Simulation summary

GaAl4As4Sb (I-4m2), (100) surface, 6.1 Å film by PET-MAD-S 1.6+D3(BJ) (machine-learned potential) -> specific surface energy 0.92 J/m^2
Sb3 Sn1 (Pmm2, orthorhombic), As_Sb center (next to 2 Sb and 4 Sn), 1/24 substitution by r2SCAN meta-GGA (remark: doubtful: the cells may differ in a second way, such as a distortion that only some of them made, so their differences needn't come from the stated change) -> a-axis length 4.290 Å, lattice parameter b 6.079 Å, cell parameter along the c axis 4.600 Å, mean dopant-site bond length (CN = 6) 3.045 Å, relative change in volume per atom 1.362 %